Compound & System & Theory & Remark & Result \\
\hline
solid C12H27B (SMILES CC(C)(C)B(C(C)(C)C)C(C)(C)C) & molecular crystal, space group P63 & r2SCAN-D4//rev-vdW-DF2 & the same calculation in rev-vdW-DF2 missed its lab check on differences between like compounds & electronic energy change on sublimation (no vibrational terms) 67.5 kJ/mol; subl. enthalpy (298 K) 64.4 kJ/mol; D4 dispersion correction to the static sublimation energy 49.4 kJ/mol \\
solid Ga2(C11H24Te2)Cl6 (C11H24Te2 has SMILES CC(C)(C)[Te]CCC[Te]C(C)(C)C) & molecular crystal, space group P-1, 2 formula units per primitive cell & rev-vdW-DF2 & this method missed its lab check on differences between like compounds; this functional's sublimation energies depend on the pseudopotentials & electronic energy change on sublimation (no vibrational terms) 196.9 kJ/mol; subl. enthalpy (298 K) 191.4 kJ/mol; intermolecular cohesive energy (molecules fixed in their crystal conformation) 217.7 kJ/mol; energy change upon gas-phase geometry optimization of a molecule extracted from the crystal -20.9 kJ/mol \\
solid Ti(C5H5)(NMe2)2Cl & molecular crystal, space group P21/c, 4 formula units per primitive cell & PBE0-D4//rev-vdW-DF2 & the same calculation in rev-vdW-DF2 missed its lab check on differences between like compounds & electronic energy change on sublimation (no vibrational terms) 86.5 kJ/mol; subl. enthalpy (298 K) 81.6 kJ/mol; D4 dispersion correction to the static sublimation energy 83.7 kJ/mol \\
solid Hf(NO3)4 & molecular crystal, space group P21/c, 4 formula units per primitive cell, hypothetical packing copied from the Ti analogue & r2SCAN-D4//rev-vdW-DF2 & the same calculation in rev-vdW-DF2 missed its lab check on differences between like compounds & electronic energy change on sublimation (no vibrational terms) 81.3 kJ/mol; subl. enthalpy (298 K) 75.9 kJ/mol; D4 dispersion correction to the static sublimation energy 43.2 kJ/mol \\